formula & space group & system & theory & remark & result \\
\hline
monoclinic HfZrTiNi4As4 & Pm, monoclinic & - & AM05 & doubtful: the average over energy may be far from the value at the Fermi level itself, and can even change the other way & mean density of states in a window of roughly ±0.4 eV centred on EF 0.419 states/eV per atom \\
Sc2LiAl2 & P4/mbm & - & hybrid DFT (HSE06) & - & mean density of states in a window of roughly ±0.4 eV centred on EF 0.562 states/eV per atom \\
hexagonal Zr6GaAl & P-6m2, hexagonal & neutral vacancy on the Zr sublattice (site 2 of 2), 24 atoms/cell & hybrid DFT (HSE06) & - & mean density of states in a window of roughly ±0.4 eV centred on EF 0.674 states/eV per atom \\
orthorhombic Co2C & Pnnm, orthorhombic & - & SOGGA & - & mean density of states in a window of roughly ±0.4 eV centred on EF 1.063 states/eV per atom \\
monoclinic Pd2AsSe & P21/c, monoclinic & - & rSCAN & - & mean density of states in a window of roughly ±0.4 eV centred on EF 0.461 states/eV per atom \\
orthorhombic Nb3Mo13 & Amm2, orthorhombic & neutral interstitial C atom, 32 atoms/cell & MS-B86bl & - & mean density of states in a window of roughly ±0.4 eV centred on EF 0.569 states/eV per atom \\
tetragonal Mg5ZnGa4 & P4/mmm, tetragonal & - & HSEsol & - & mean density of states in a window of roughly ±0.4 eV centred on EF 0.308 states/eV per atom \\
tetragonal Zr2AgSe4 & I41/amd, tetragonal & substitutional Sb impurity at the Ag site, substituted fraction x = 1/4 & hybrid DFT (HSE06) & - & mean density of states in a window of roughly ±0.4 eV centred on EF 0.465 states/eV per atom \\
orthorhombic Ba8Pt5 & Amm2, orthorhombic & neutral vacancy on the Ba sublattice (4-fold site), 26 atoms/cell & DFT (r2SCAN) & - & mean density of states in a window of roughly ±0.4 eV centred on EF 0.609 states/eV per atom \\
Ti5In & P-62m & neutral In vacancy, 36-atom cell & hybrid DFT (HSE06) & - & mean density of states in a window of roughly ±0.4 eV centred on EF 0.636 states/eV per atom \\
cubic VZn7 & Fm-3m, cubic & neutral vacancy on the Zn sublattice (next to 12 Zn), 32 atoms/cell & DFT (r2SCAN) & - & mean density of states in a window of roughly ±0.4 eV centred on EF 0.390 states/eV per atom; spin polarization near the Fermi level -14.01 % \\
monoclinic Cu2BiO4 & C2/c, monoclinic & substitutional Pb impurity at the Bi site, substituted fraction x = 1/4 & DFT (r2SCAN) & - & mean density of states in a window of roughly ±0.4 eV centred on EF 0.323 states/eV per atom; spin polarization near the Fermi level 36.85 %; maximum spin magnetic moment on a single atom 0.366 Bohr magnetons \\
orthorhombic HfTiPd & Pnma, orthorhombic & - & DFT (r2SCAN) & - & mean density of states in a window of roughly ±0.4 eV centred on EF 1.045 states/eV per atom \\
Mn2FePtNi4 & P-1 & - & HLE17 & - & mean density of states in a window of roughly ±0.4 eV centred on EF 0.658 states/eV per atom; spin polarization near the Fermi level -58.44 %; maximum spin magnetic moment on a single atom 3.916 Bohr magnetons \\
hexagonal Au2Ga2Sb & P63/mmc, hexagonal & neutral Au-on-Sb antisite defect, 30 atoms/cell & HISS & - & mean density of states in a window of roughly ±0.4 eV centred on EF 0.291 states/eV per atom \\
tetragonal Sc3Ir2Cu & P4/mmm, tetragonal & neutral Ir-on-Sc antisite defect (14-fold site), 24 atoms/cell & DFT (PBEsol) & - & mean density of states in a window of roughly ±0.4 eV centred on EF 0.483 states/eV per atom \\